First-principles data

SevenNet-0 (machine-learned potential) run on Ag3Cu in #129, (100) surface plane, 8.5-Å-thick slab finished: surface energy γ = 0.97 J m-2
optB88-vdW run on BaPtAl2 in #160, (11-20) surface plane, 8.7-Å-thick slab (remark: doubtful: it includes the strain energy of another functional's geometry) finished: surface energy γ = 0.90 J m-2